Calculated properties

V2Cr3 [I4/mmm], -3% biaxial strain in the (001) plane, other dimensions held by r²SCAN-L => near-Fermi-level density of states (DOS, window half-width ≈ 0.2 eV) 0.630 states/eV per atom, strain energy 42.92 meV per atom, mean in-plane normal stress in the tension-positive convention -20.11 GPa